DFT results

reaction acac* → CH3C(CH)O* + CH3CO* on Al-terminated RuAl(100), acac: acetylacetonate / harmonic transition-state theory on rev-vdW-DF2 (remark: this method missed its lab check on barriers) / log10 of the forward rate coefficient in s⁻¹ at 200 °C: 8.3 / log10 of the forward rate coefficient in s⁻¹ at 300 °C: 9.1 / log10 of the forward rate coefficient in s⁻¹ at 400 °C: 9.7 / log10 of the reverse rate coefficient in s⁻¹ per surface site at 300 °C, for unit coverages of the reacting species: 10.8